Formula & Symmetry & System & Theory & Remark & Result \\
\hline
Lu-doped monoclinic HfO$_2$ (P21/c) with Lu on 6.25% of cation sites and charge-compensating vacancies on 1.56% of O sites & - & Hf$_{30}$Lu$_2$O$_{63}$ SQS supercell, one configuration, matched to the polar phase's (001) plane at +2% biaxial strain, own lowest-energy orientation & r2SCAN+rVV10 & not checked against measurements & smallest pseudocubic lattice constant 5.128 Å; intermediate axis length of the pseudocubic unit cell 5.130 Å; longest pseudocubic lattice constant 5.343 Å \\
tetragonal Al$_3$Ru$_2$ & I4/mmm & point defect $\mathrm{Nb_{Al}}$, lowest-energy inequivalent site, rich limits bounded by the elemental phases or spontaneous vacancy formation, competing compounds not considered & RPBE on r2SCAN geometries & not checked against measurements & dissolution energy of Nb from bulk Nb (Ru-rich) -0.98 eV; dissolution energy of Nb from bulk Nb (Al-rich) 0.14 eV \\
aqueous cleavage of the Si-O bond of Si(OH)2F-OH by F⁻ with NH4⁺ & - & 3 extra explicit H2O, [preassociated etchant] = 1 M, associative mechanism & ωB97M-V/C-PCM//B3LYP-D4 & this method missed its lab check & Gibbs free energy of activation ΔG‡ at 25 °C for the greatest climb from the reactants or any previously reached minimum 46.1 kJ mol⁻¹; per-bond log10 TST rate (rate in s⁻¹) for 1 M preassociated etchant at T = 25 °C 4.7 \\
bare WC(0001), ending in W & - & ordered monolayer of the thiol C10H5F17S (R-SH → RS* + ½ H2, R = 1H,1H,2H,2H-perfluorodecyl), coverage 3.42 molecules nm⁻², 1 per surface cell & rev-vdW-DF2 & not checked against measurements & reaction energy per molecule relative to the uncoated surface and gas-phase molecules (negative = favorable) -3.18 eV; areal reaction energy ΔE/A (uncoated surface and gas as reference, ΔE < 0 favorable) -10.9 eV/nm²; work function of the bare surface 5.12 eV \\
the reaction SiCl2CH3* → SiClCH3* + Cl* on Si-terminated HfSi(210) (axes b < c < a) & - & - & harmonic transition-state theory on r2SCAN+rVV10//rev-vdW-DF2 & the same calculation in rev-vdW-DF2 missed its lab check on barriers & log10 k$_{fwd}$ (s⁻¹) at 200 °C 11.7; log10 k$_{fwd}$ (s⁻¹) at 300 °C 12.0; log10 k$_{fwd}$ (s⁻¹) at 400 °C 12.1; log10(k$_{rev}$/s⁻¹) at 300 °C, per site at unit coverages 9.3 \\
cubic Y$_2$O$_3$ & - & point defect $\mathrm{Sc_{Y}}$, ground-state structure at each charge state q & hybrid DFT (HSE06) & the supercell may bias an open shell's anisotropy; not checked against measurements & minimum dE_f/dε over defect orientations for biaxial tensile strain in the (001) plane, q = -1, E$_F$ at the VBM 40 meV/%; biaxial strain coefficient of the defect formation energy ((001) plane, tensile positive), highest value over all orientations, charge state -1, Fermi energy at the valence-band edge 42 meV/%; strain derivative of the defect formation energy for uniaxial stress along [110] (tensile strain positive), charge state -1, E$_F$ at the VBM, minimum over defect orientations -3 meV/%; upper limit over orientations of the formation energy vs. tensile strain slope, uniaxial stress along [110], charge -1, Fermi energy at the valence band edge 34 meV/% \\
α-cristobalite SiO$_2$(101) with OSiMe3 and OH coverages of 2.4 and 2.4 nm⁻² & - & F atom (in F3S; bonded to S; F-S 1.59 Å) of reacted SF4 (split into CH3F3S (with CH3 from the slab, with no bond to the surface) and F (on Si)), 0.61 nm⁻² coverage & r2SCAN ΔSCF on r2SCAN+rVV10 geometries & not checked against measurements; one of several forms of this termination; other products may be lower & F 1s binding energy shift with respect to the mean F bonded to S in the free SF$_4$ molecule (4 atoms) -1.54 eV; initial-state part of the F 1s BE shift, referenced to F bonded to S in gaseous SF$_4$, mean over 4 such atoms -0.64 eV; ΔE$_{FS}$(F 1s) relative to the mean over 4 F atoms bonded to S in gaseous SF$_4$ -0.90 eV \\
amorphous multicomponent oxide with In, Ga and Zn cations in a mole ratio of 1:1:2 & - & O atom (neighbours Zn at 1.86 Å (which has 3 O), Ga at 1.87 Å (4 O), Ga at 1.89 Å (4 O); 3.33 Å from the defect) at an O vacancy (charge +2; the missing O was bonded to 2 In and 1 Ga; nearest metals In at 2.3 Å, In at 2.3 Å, Ga at 3.2 Å, Ga at 3.3 Å and Ga at 3.3 Å) & LAK with a full core hole on r2SCAN geometries & such values missed their lab check; a learned potential made the glass; includes a lasting rearrangement of the glass & O K-edge XAS onset shift vs. the same atom in the defect-free structure -0.15 eV; O K-edge absorption centroid shift relative to the same atom without the defect -0.02 eV \\